According to r²SCAN on HSE06 geometries, the complex formed by an Al atom occupying a Si lattice site and an Al atom occupying a Si lattice site in alpha-quartz silicon dioxide (No. 154) (charge -1, spin 1/2, about C1 symmetry, nucleus: O with 1 Si at 1.58 Å and 1 Al at 1.70 Å, 2.73 Å from the atom with the most spin) (remark: in a test radical the isotropic part was over 25% off the all-electron value) has an isotropic part of the ¹⁷O hyperfine tensor of -6.36 MHz and an anisotropic part b of the ¹⁷O hyperfine interaction (A∥ = a_iso + 2b) of -12.0 MHz.